We ran r²SCAN on ZrNbSb in Pnma and found that its spectral reflectance R(λ) at 450 nm is 48 %, its spectral reflectance R(λ) at 550 nm is 51 %, its spectral reflectance R(λ) at 633 nm is 54 % and its spectral reflectance R(λ) at 650 nm is 54 %.